Compound	Symmetry	Method	Remark	Result
AuCs₂I₆Tl	P4/mmm, No. 123	PET-OMat-S (machine-learned potential)	-	elastic tensor component C44 1.50 GPa; νH 0.353
LiInTe2	R3m	DFT (PBE)	doubtful	elastic tensor component C44 9.95 GPa; νH 0.319; vL (polycrystal) 2.946 km/s; vt (polycrystal) 1.518 km/s; Debye temperature derived from elastic moduli 155.9 K